First-principles data

Task: estimate the GGA-PBEsol result for the (010) face of Ti2V2C3 (C2/m) (6.0 Å thick film).
Answer: mean nearest-neighbour (NN) spacing 1.979 Å, extent of the slab's atomic coordinates along the surface normal 4.575 Å and separation of the closest pair of atoms 1.911 Å

Task: estimate the GGA-PBEsol result for a (100) film of Pt3Ni (~8 Å thick, outermost Ni replaced by W).
Answer: mean nearest-neighbour (NN) spacing 2.643 Å, geometric thickness (center to center of the outermost atoms) 5.950 Å and substituent–host nearest-neighbor distance in the film 2.613 Å

Q: What does r2SCAN meta-GGA give for the (100) face of Pt2PdB (Cmcm) (8.4 Å thick film)?
A: The mean nearest-neighbour (NN) spacing is 2.156 Å, the extent of the slab's atomic coordinates along the surface normal is 6.826 Å and the separation of the closest pair of atoms is 2.060 Å.

Task: estimate the GGA-PBEsol result for the (101) surface of Ti4MnIr (P4/mmm) (11.5 Å film).
Answer: mean nearest-neighbour (NN) spacing 2.496 Å, extent of the slab's atomic coordinates along the surface normal 10.53 Å and separation of the closest pair of atoms 2.282 Å

Task: estimate the r2SCAN+D3(BJ) result for a sheet of ZrSnSe4 (Pmn2_1) (1-layer slab).
Answer: mean nearest-neighbour (NN) spacing 2.690 Å, geometric thickness (center to center of the outermost atoms) 3.159 Å, cell length a 3.791 Å and b-axis length 6.678 Å

Task: estimate the r2SCAN+D3(BJ) result for a sheet of IrNiSe4 (C2/m) (2 ML).
Answer: mean nearest-neighbour (NN) spacing 2.404 Å, geometric thickness (center to center of the outermost atoms) 7.728 Å and average spacing between adjacent layers 5.064 Å

Task: estimate the GGA-PBEsol result for the (100) face of Ir3Zn (Imm2) (6.8 Å thick film).
Answer: mean nearest-neighbour (NN) spacing 2.529 Å, extent of the slab's atomic coordinates along the surface normal 5.449 Å and separation of the closest pair of atoms 2.478 Å

Q: What does r2SCAN meta-GGA give for the (11-20) face of Hf4InGaN2 (P-6m2) (6.4 Å thick film)?
A: The mean nearest-neighbour (NN) spacing is 2.290 Å, the extent of the slab's atomic coordinates along the surface normal is 4.837 Å and the separation of the closest pair of atoms is 2.059 Å.